Relaxed structures from a DFT study of HI adsorbed on Rh(111) precovered with 1.9 (MeCp) per nm²

They can include metastable forms and reference structures, such as a clean host or a free molecule. Learned potentials proposed many of the starting structures, and made any amorphous part.

A slab (C18H22IRh100), relaxed in rev-vdW-DF2 with the first 50 atoms held:
141
Lattice="13.4753 0 0 -6.7377 11.67 0 0 0 25" pbc="T T F"
Rh 0 1.556 6
Rh 2.695 1.556 6
Rh 5.39 1.556 6
Rh 8.085 1.556 6
Rh 10.78 1.556 6
Rh -1.347 3.89 6
Rh 1.348 3.89 6
Rh 4.043 3.89 6
Rh 6.738 3.89 6
Rh 9.433 3.89 6
Rh -2.695 6.224 6
Rh 0 6.224 6
Rh 2.695 6.224 6
Rh 5.39 6.224 6
Rh 8.085 6.224 6
Rh -4.043 8.558 6
Rh -1.347 8.558 6
Rh 1.348 8.558 6
Rh 4.043 8.558 6
Rh 6.738 8.558 6
Rh -5.39 10.892 6
Rh -2.695 10.892 6
Rh 0 10.892 6
Rh 2.695 10.892 6
Rh 5.39 10.892 6
Rh 1.348 0.778 8.2
Rh 4.043 0.778 8.2
Rh 6.738 0.778 8.2
Rh 9.433 0.778 8.2
Rh 12.128 0.778 8.2
Rh 0 3.112 8.2
Rh 2.695 3.112 8.2
Rh 5.39 3.112 8.2
Rh 8.085 3.112 8.2
Rh 10.78 3.112 8.2
Rh -1.347 5.446 8.2
Rh 1.348 5.446 8.2
Rh 4.043 5.446 8.2
Rh 6.738 5.446 8.2
Rh 9.433 5.446 8.2
Rh -2.695 7.78 8.2
Rh 0 7.78 8.2
Rh 2.695 7.78 8.2
Rh 5.39 7.78 8.2
Rh 8.085 7.78 8.2
Rh -4.043 10.114 8.2
Rh -1.347 10.114 8.2
Rh 1.348 10.114 8.2
Rh 4.043 10.114 8.2
Rh 6.738 10.114 8.2
Rh 5.386 9.341 10.348
Rh 0.001 0.022 10.372
Rh 2.707 0.002 10.352
Rh 5.404 0.004 10.366
Rh 8.081 0 10.38
Rh 10.773 0.008 10.367
Rh 1.34 2.332 10.361
Rh 6.742 2.338 10.38
Rh 9.434 2.328 10.378
Rh 12.125 2.334 10.376
Rh 4.047 2.353 10.386
Rh -2.686 4.658 10.378
Rh -0.009 4.67 10.378
Rh 2.697 4.658 10.371
Rh 5.391 4.665 10.377
Rh 8.085 4.655 10.372
Rh -1.346 7.013 10.365
Rh 1.351 7.006 10.376
Rh 4.05 6.994 10.359
Rh 6.725 6.991 10.369
Rh 9.43 6.993 10.353
Rh -5.389 9.337 10.35
Rh -2.679 9.328 10.367
Rh 0.004 9.338 10.378
Rh 2.677 9.33 10.385
Rh 2.692 1.534 12.511
Rh 5.388 1.528 12.516
Rh 1.361 3.888 12.501
Rh 9.415 3.906 12.522
Rh -2.714 6.231 12.515
Rh -0.002 6.215 12.503
Rh 2.686 6.232 12.499
Rh 8.105 6.248 12.51
Rh -4.057 8.554 12.517
Rh 4.059 8.567 12.506
Rh 6.744 8.575 12.516
Rh -5.377 10.881 12.514
Rh -2.721 10.896 12.505
Rh 2.717 10.902 12.517
Rh 5.399 10.862 12.503
Rh 10.789 1.536 12.608
Rh 8.091 1.561 12.619
Rh 6.74 3.889 12.608
Rh 0.005 10.898 12.619
Rh 0.021 1.538 12.709
Rh -1.352 3.908 12.682
Rh 4.033 3.88 12.712
Rh 5.397 6.253 12.672
Rh -1.372 8.552 12.679
Rh 1.361 8.555 12.714
H 8.151 1.608 14.299
C 11.359 1.811 14.631
C 6.19 4.219 14.633
C 0.013 10.273 14.647
C -0.731 1.294 14.745
C 0.165 2.422 14.724
C 11.45 3.282 14.679
C -0.638 3.662 14.709
C 4.817 3.659 14.742
C 3.886 4.758 14.722
C 6.048 5.686 14.678
C 4.651 6.021 14.704
C -0.804 8.045 14.711
C 0.672 7.999 14.726
C 1.174 9.348 14.749
C -1.196 9.428 14.687
H 5.175 1.533 15
H 6.842 6.338 15.046
H -2.157 9.798 15.05
H 2.846 10.705 15.021
H 5.679 10.841 15.05
H 1.177 2.389 15.132
H 10.628 3.893 15.059
H -0.261 4.601 15.12
H 2.875 4.698 15.133
H 4.248 6.953 15.102
H 1.222 7.148 15.135
H -1.421 7.236 15.107
H 10.553 1.319 15.19
H 7.004 3.732 15.186
H 0.048 11.217 15.206
H 3.5 2.051 15.349
C 4.557 2.347 15.424
H 3.221 8.99 15.354
C 2.443 9.763 15.436
H -6.129 11.38 15.378
C 13.026 0 15.455
H 12.762 0.109 16.523
I 8.2 1.688 16.477
H 4.842 2.421 16.489
H 2.238 9.961 16.503

A slab (C18H22IRh100), relaxed in rev-vdW-DF2 with the first 50 atoms held:
141
Lattice="13.4753 0 0 -6.7377 11.67 0 0 0 25" pbc="T T F"
Rh 0 1.556 6
Rh 2.695 1.556 6
Rh 5.39 1.556 6
Rh 8.085 1.556 6
Rh 10.78 1.556 6
Rh -1.347 3.89 6
Rh 1.348 3.89 6
Rh 4.043 3.89 6
Rh 6.738 3.89 6
Rh 9.433 3.89 6
Rh -2.695 6.224 6
Rh 0 6.224 6
Rh 2.695 6.224 6
Rh 5.39 6.224 6
Rh 8.085 6.224 6
Rh -4.043 8.558 6
Rh -1.347 8.558 6
Rh 1.348 8.558 6
Rh 4.043 8.558 6
Rh 6.738 8.558 6
Rh -5.39 10.892 6
Rh -2.695 10.892 6
Rh 0 10.892 6
Rh 2.695 10.892 6
Rh 5.39 10.892 6
Rh 1.348 0.778 8.2
Rh 4.043 0.778 8.2
Rh 6.738 0.778 8.2
Rh 9.433 0.778 8.2
Rh 12.128 0.778 8.2
Rh 0 3.112 8.2
Rh 2.695 3.112 8.2
Rh 5.39 3.112 8.2
Rh 8.085 3.112 8.2
Rh 10.78 3.112 8.2
Rh -1.347 5.446 8.2
Rh 1.348 5.446 8.2
Rh 4.043 5.446 8.2
Rh 6.738 5.446 8.2
Rh 9.433 5.446 8.2
Rh -2.695 7.78 8.2
Rh 0 7.78 8.2
Rh 2.695 7.78 8.2
Rh 5.39 7.78 8.2
Rh 8.085 7.78 8.2
Rh -4.043 10.114 8.2
Rh -1.347 10.114 8.2
Rh 1.348 10.114 8.2
Rh 4.043 10.114 8.2
Rh 6.738 10.114 8.2
Rh -2.692 4.665 10.343
Rh -5.394 9.342 10.348
Rh 2.691 0.019 10.373
Rh 5.396 0.016 10.378
Rh 1.354 2.33 10.381
Rh 4.044 2.333 10.373
Rh 6.732 2.326 10.384
Rh 9.446 2.326 10.374
Rh 12.117 2.325 10.376
Rh 0.007 4.675 10.379
Rh 2.701 4.669 10.376
Rh 5.38 4.662 10.362
Rh 8.075 4.665 10.371
Rh -1.328 6.989 10.37
Rh 1.348 7.002 10.377
Rh 4.031 7.006 10.364
Rh 6.728 6.998 10.365
Rh 9.424 6.995 10.37
Rh -2.688 9.338 10.357
Rh 0.019 9.33 10.369
Rh 2.685 9.338 10.396
Rh 5.381 9.346 10.383
Rh 1.357 11.665 10.358
Rh 4.042 11.667 10.374
Rh 6.721 11.666 10.369
Rh 0.015 1.558 12.503
Rh 8.078 1.566 12.509
Rh -1.37 3.904 12.514
Rh 1.316 3.872 12.5
Rh 6.757 3.893 12.508
Rh 9.443 3.901 12.514
Rh -2.702 6.22 12.507
Rh 5.382 6.227 12.528
Rh 4.068 8.545 12.502
Rh -4.039 8.568 12.515
Rh -1.375 8.574 12.498
Rh 6.752 8.567 12.523
Rh -5.391 10.871 12.516
Rh -2.705 10.858 12.503
Rh 0.008 10.893 12.506
Rh 4.055 3.894 12.59
Rh 2.703 6.218 12.587
Rh 8.098 6.227 12.608
Rh 2.687 10.902 12.596
Rh 2.688 1.544 12.712
Rh 5.409 1.538 12.723
Rh 10.78 1.587 12.729
Rh -0.026 6.209 12.728
Rh 1.335 8.561 12.709
Rh 5.403 10.894 12.713
C 4.072 3.353 14.629
C 2.214 6.458 14.626
C 3.166 11.163 14.634
C 12.212 0.046 14.741
C 10.049 0.959 14.708
C 3.331 1.1 14.739
C 2.889 2.466 14.695
C 5.247 2.461 14.704
C 0.853 5.885 14.704
C 2.035 7.922 14.686
C 0.631 8.224 14.741
C 4.546 10.62 14.699
C 4.817 1.089 14.778
C 11.443 1.315 14.784
C -0.121 6.945 14.784
H 9.248 1.605 15.078
H 1.925 2.807 15.077
H 6.212 2.809 15.083
H 0.665 4.882 15.093
I 7.38 6.33 15.147
H 2.819 8.573 15.072
H 4.777 9.623 15.083
H 2.751 0.275 15.159
H -0.512 2.801 15.183
H 4.087 4.294 15.189
H 3.034 6.003 15.191
H -2.141 7.617 15.199
H 0.214 9.138 15.167
H -1.523 10.679 15.213
H 2.357 10.683 15.197
H 6.483 11.646 15.156
H 6.642 0.076 15.345
H 11.293 3.378 15.408
H -1.899 5.862 15.372
C 5.557 0.011 15.521
C 11.96 2.512 15.534
C -1.427 6.843 15.526
H 8.744 6.073 16.12
H 5.375 0.115 16.608
H 12.028 2.277 16.613
H -1.248 6.978 16.61

A slab (C18H22IRh100), relaxed in rev-vdW-DF2 with the first 50 atoms held:
141
Lattice="13.4753 0 0 -6.7377 11.67 0 0 0 25" pbc="T T F"
Rh 0 1.556 6
Rh 2.695 1.556 6
Rh 5.39 1.556 6
Rh 8.085 1.556 6
Rh 10.78 1.556 6
Rh -1.347 3.89 6
Rh 1.348 3.89 6
Rh 4.043 3.89 6
Rh 6.738 3.89 6
Rh 9.433 3.89 6
Rh -2.695 6.224 6
Rh 0 6.224 6
Rh 2.695 6.224 6
Rh 5.39 6.224 6
Rh 8.085 6.224 6
Rh -4.043 8.558 6
Rh -1.347 8.558 6
Rh 1.348 8.558 6
Rh 4.043 8.558 6
Rh 6.738 8.558 6
Rh -5.39 10.892 6
Rh -2.695 10.892 6
Rh 0 10.892 6
Rh 2.695 10.892 6
Rh 5.39 10.892 6
Rh 1.348 0.778 8.2
Rh 4.043 0.778 8.2
Rh 6.738 0.778 8.2
Rh 9.433 0.778 8.2
Rh 12.128 0.778 8.2
Rh 0 3.112 8.2
Rh 2.695 3.112 8.2
Rh 5.39 3.112 8.2
Rh 8.085 3.112 8.2
Rh 10.78 3.112 8.2
Rh -1.347 5.446 8.2
Rh 1.348 5.446 8.2
Rh 4.043 5.446 8.2
Rh 6.738 5.446 8.2
Rh 9.433 5.446 8.2
Rh -2.695 7.78 8.2
Rh 0 7.78 8.2
Rh 2.695 7.78 8.2
Rh 5.39 7.78 8.2
Rh 8.085 7.78 8.2
Rh -4.043 10.114 8.2
Rh -1.347 10.114 8.2
Rh 1.348 10.114 8.2
Rh 4.043 10.114 8.2
Rh 6.738 10.114 8.2
Rh 6.745 7.011 10.348
Rh 0.001 0.001 10.371
Rh 5.386 0.014 10.372
Rh 8.085 0.018 10.379
Rh 10.787 0.001 10.356
Rh -1.335 2.338 10.377
Rh 1.331 2.328 10.38
Rh 4.048 2.321 10.379
Rh 6.739 2.331 10.371
Rh 9.429 2.324 10.383
Rh -0.005 4.675 10.358
Rh 2.696 4.673 10.374
Rh 5.397 4.659 10.358
Rh 8.082 4.66 10.357
Rh 10.77 4.675 10.382
Rh -4.025 6.992 10.376
Rh -1.351 7.003 10.371
Rh 1.343 6.994 10.372
Rh 4.049 6.998 10.363
Rh -5.383 9.348 10.38
Rh -2.681 9.331 10.371
Rh -0.012 9.336 10.379
Rh 2.694 9.334 10.359
Rh 5.382 9.342 10.382
Rh -4.054 11.661 10.373
Rh 2.708 1.56 12.505
Rh 10.766 1.563 12.51
Rh -1.349 3.876 12.512
Rh 1.341 3.898 12.514
Rh 4.019 3.89 12.503
Rh 9.441 3.898 12.514
Rh 5.426 6.213 12.537
Rh 8.074 6.217 12.512
Rh 6.752 8.529 12.504
Rh -4.056 8.567 12.503
Rh 1.348 8.596 12.496
Rh -2.698 10.893 12.512
Rh -0.009 10.882 12.504
Rh 2.7 10.896 12.508
Rh 6.732 3.906 12.59
Rh 0.001 6.222 12.579
Rh 2.687 6.199 12.576
Rh 4.043 8.576 12.579
Rh 5.38 10.889 12.583
Rh -0.004 1.576 12.734
Rh 5.381 1.551 12.718
Rh 8.1 1.555 12.729
Rh -2.713 6.21 12.733
Rh -1.355 8.568 12.715
Rh -5.384 10.891 12.713
C 6.71 3.388 14.632
C -0.419 6.501 14.624
C 5.831 11.11 14.627
C 1.396 0.006 14.748
C 12.703 0.907 14.704
C 6.045 1.112 14.748
C 5.556 2.464 14.7
C 7.912 2.535 14.706
C -1.757 5.883 14.703
C -0.647 7.963 14.693
C -2.063 8.211 14.747
C 7.21 10.575 14.696
C 7.531 1.148 14.789
C 0.62 1.274 14.791
C -2.771 6.905 14.791
I 3.796 7.152 14.847
H 11.896 1.548 15.071
H 4.582 2.78 15.078
H 8.871 2.912 15.074
H -1.907 4.865 15.07
H 0.111 8.65 15.074
H 7.424 9.573 15.071
H 5.489 0.27 15.169
H 2.118 2.789 15.194
H 6.679 4.343 15.169
H 0.423 6.052 15.163
H 8.64 7.438 15.19
H -2.514 9.112 15.17
H 5.019 10.602 15.161
H 1.356 10.759 15.178
H -4.336 11.615 15.17
H 9.399 0.271 15.425
H 0.441 3.327 15.438
H 9.019 5.72 15.438
C 8.317 0.107 15.539
C 1.124 2.471 15.549
C 9.415 6.74 15.548
H 2.509 7.888 15.771
H 8.069 0.153 16.616
H 1.204 2.227 16.625
H -3.892 6.936 16.624

A slab (C18H22IRh100), relaxed in rev-vdW-DF2 with the first 50 atoms held:
141
Lattice="13.4753 0 0 -6.7377 11.67 0 0 0 25" pbc="T T F"
Rh 0 1.556 6
Rh 2.695 1.556 6
Rh 5.39 1.556 6
Rh 8.085 1.556 6
Rh 10.78 1.556 6
Rh -1.347 3.89 6
Rh 1.348 3.89 6
Rh 4.043 3.89 6
Rh 6.738 3.89 6
Rh 9.433 3.89 6
Rh -2.695 6.224 6
Rh 0 6.224 6
Rh 2.695 6.224 6
Rh 5.39 6.224 6
Rh 8.085 6.224 6
Rh -4.043 8.558 6
Rh -1.347 8.558 6
Rh 1.348 8.558 6
Rh 4.043 8.558 6
Rh 6.738 8.558 6
Rh -5.39 10.892 6
Rh -2.695 10.892 6
Rh 0 10.892 6
Rh 2.695 10.892 6
Rh 5.39 10.892 6
Rh 1.348 0.778 8.2
Rh 4.043 0.778 8.2
Rh 6.738 0.778 8.2
Rh 9.433 0.778 8.2
Rh 12.128 0.778 8.2
Rh 0 3.112 8.2
Rh 2.695 3.112 8.2
Rh 5.39 3.112 8.2
Rh 8.085 3.112 8.2
Rh 10.78 3.112 8.2
Rh -1.347 5.446 8.2
Rh 1.348 5.446 8.2
Rh 4.043 5.446 8.2
Rh 6.738 5.446 8.2
Rh 9.433 5.446 8.2
Rh -2.695 7.78 8.2
Rh 0 7.78 8.2
Rh 2.695 7.78 8.2
Rh 5.39 7.78 8.2
Rh 8.085 7.78 8.2
Rh -4.043 10.114 8.2
Rh -1.347 10.114 8.2
Rh 1.348 10.114 8.2
Rh 4.043 10.114 8.2
Rh 6.738 10.114 8.2
Rh -5.391 9.338 10.35
Rh -0.002 0.022 10.372
Rh 2.706 0.002 10.353
Rh 5.404 0.003 10.365
Rh 8.08 -0.001 10.383
Rh 10.769 0.019 10.382
Rh 1.339 2.329 10.365
Rh 6.742 2.336 10.381
Rh 9.436 2.323 10.387
Rh 12.125 2.332 10.371
Rh 4.049 2.353 10.386
Rh -0.003 4.671 10.371
Rh 2.701 4.659 10.368
Rh 5.393 4.664 10.378
Rh 8.085 4.653 10.374
Rh 10.781 4.658 10.365
Rh -1.346 7.011 10.363
Rh 1.355 7.005 10.373
Rh 4.052 6.994 10.361
Rh 6.725 6.991 10.369
Rh 9.429 6.992 10.353
Rh -2.681 9.328 10.365
Rh 0.003 9.337 10.378
Rh 2.676 9.332 10.389
Rh 5.384 9.344 10.351
Rh 2.693 1.535 12.513
Rh 5.388 1.524 12.517
Rh 1.37 3.888 12.502
Rh 9.413 3.902 12.521
Rh -2.715 6.22 12.511
Rh 0.004 6.209 12.505
Rh 2.69 6.23 12.498
Rh 8.107 6.245 12.511
Rh -4.062 8.553 12.514
Rh 4.059 8.567 12.509
Rh 6.74 8.576 12.517
Rh -5.38 10.882 12.512
Rh -2.722 10.893 12.504
Rh 2.713 10.898 12.522
Rh 5.395 10.863 12.504
Rh 8.084 1.548 12.621
Rh -1.327 3.917 12.573
Rh 6.74 3.882 12.608
Rh 0.004 10.889 12.629
Rh 0.027 1.544 12.712
Rh 10.794 1.555 12.687
Rh 4.038 3.879 12.715
Rh 5.401 6.249 12.674
Rh -1.382 8.546 12.663
Rh 1.358 8.546 12.711
H 8.112 1.502 14.304
C -1.186 3.469 14.616
C 6.191 4.188 14.638
C 0 10.218 14.648
C 11.425 1.269 14.732
C -0.059 2.515 14.694
C 11.066 2.659 14.661
C 4.807 3.652 14.746
C 3.897 4.769 14.725
C 6.074 5.656 14.678
C 4.683 6.018 14.708
C 0.61 7.929 14.71
C -0.863 8.008 14.694
C -1.225 9.399 14.679
C -0.571 1.171 14.785
C 1.142 9.267 14.751
H 5.116 1.519 15.012
H 10.108 3.043 15.018
H 6.882 6.296 15.04
H -2.181 9.786 15.037
H 0.924 2.802 15.075
H -1.136 4.429 15.141
H 2.884 4.727 15.132
H 4.299 6.955 15.11
H 1.141 7.062 15.112
H -1.498 7.209 15.08
H 2.827 10.579 15.063
H 10.787 0.529 15.218
H 6.994 3.685 15.191
H 6.466 10.738 15.211
H 0.052 11.158 15.214
H 3.451 2.079 15.35
H 1.194 0.066 15.381
C 4.515 2.349 15.431
H 3.171 8.855 15.376
C 0.104 0.054 15.53
C 2.407 9.641 15.464
I 8.131 1.552 16.489
H 4.795 2.42 16.498
H 2.193 9.826 16.532
H 13.375 0.16 16.612
